First-principles data

r2SCAN+rVV10 run on LaIrIn2Bi in P4/mmm, no. 123 finished: resistivity–mean free path product along the worst axis = 19.7 ×10⁻¹⁶ Ω m²
r2SCAN run on Y2Pt4InAl in P-3m1 finished: resistivity–mean free path product along the worst axis = 18.3 ×10⁻¹⁶ Ω m²
r2SCAN run on NbMoS3 in P2_1/m, no. 11 finished: resistivity–mean free path product along the worst axis = 288 ×10⁻¹⁶ Ω m²
r2SCAN run on Ti3GaO in Cmcm, no. 63 finished: resistivity–mean free path product along the worst axis = 33.6 ×10⁻¹⁶ Ω m²
r2SCAN run on Mg3GaAl in Immm, no. 71 finished: resistivity–mean free path product along the worst axis = 21.3 ×10⁻¹⁶ Ω m²
r2SCAN run on YScSi2 in Amm2 finished: resistivity–mean free path product along the worst axis = 48.6 ×10⁻¹⁶ Ω m²
r2SCAN run on ScRh6Sb4 in P-6m2, no. 187 finished: resistivity–mean free path product along the worst axis = 28.5 ×10⁻¹⁶ Ω m²
r2SCAN run on La2Pd2Pt4P in I4/mmm, no. 139 finished: resistivity–mean free path product along the worst axis = 51.7 ×10⁻¹⁶ Ω m²
r2SCAN run on CaZn2Ge2 in C2/m, no. 12 finished: resistivity–mean free path product along the worst axis = 91.9 ×10⁻¹⁶ Ω m²
r2SCAN run on LaAu3Sb2 in P-1, no. 2 finished: resistivity–mean free path product along the worst axis = 98.8 ×10⁻¹⁶ Ω m²
r2SCAN run on ordered LaSn0.5Si0.5 in Amm2, no. 38 finished: resistivity–mean free path product along the worst axis = 31.7 ×10⁻¹⁶ Ω m², spin polarization P of the electric current = -1 %
r2SCAN run on CuAuGa2 in Imm2, no. 44 finished: resistivity–mean free path product along the worst axis = 16.0 ×10⁻¹⁶ Ω m²
r2SCAN run on Mg3NiAg2In3 in P-62m, no. 189 finished: resistivity–mean free path product along the worst axis = 14.4 ×10⁻¹⁶ Ω m²
r2SCAN run on Ba2Pd3P3 in Immm, no. 71 finished: resistivity–mean free path product along the worst axis = 40.7 ×10⁻¹⁶ Ω m²
r2SCAN run on Mn2S3 in C2/m, no. 12 finished: resistivity–mean free path product along the worst axis = 54.4 ×10⁻¹⁶ Ω m², spin polarization P of the electric current = 100 %
r2SCAN run on ScFe4B4 in P2_1/m, no. 11 finished: resistivity–mean free path product along the worst axis = 28.8 ×10⁻¹⁶ Ω m², spin polarization P of the electric current = 2 %
r2SCAN run on Sr2Al3Ge in R-3m, no. 166 finished: resistivity–mean free path product along the worst axis = 20.5 ×10⁻¹⁶ Ω m²
r2SCAN run on Ag4Au4Te in I4/mmm, no. 139 finished: resistivity–mean free path product along the worst axis = 16.8 ×10⁻¹⁶ Ω m²
r2SCAN run on Ti5MnSb2 in I4/mcm, no. 140 finished: resistivity–mean free path product along the worst axis = 31.3 ×10⁻¹⁶ Ω m², spin polarization P of the electric current = -42 %
r2SCAN run on FeNi4Ir2 in C2/m, no. 12 finished: resistivity–mean free path product along the worst axis = 13.1 ×10⁻¹⁶ Ω m², spin polarization P of the electric current = 6 %
r2SCAN run on Sc3CuGa5 in P-62m finished: resistivity–mean free path product along the worst axis = 23.3 ×10⁻¹⁶ Ω m²
r2SCAN run on PaSc2Os3 in P-3m1, no. 164 finished: resistivity–mean free path product along the worst axis = 16.7 ×10⁻¹⁶ Ω m²
r2SCAN run on SrNi4Si6 in I-42m, no. 121 finished: resistivity–mean free path product along the worst axis = 26.3 ×10⁻¹⁶ Ω m²
r2SCAN run on SrZnAl in Pnma, no. 62 finished: resistivity–mean free path product along the worst axis = 29.6 ×10⁻¹⁶ Ω m²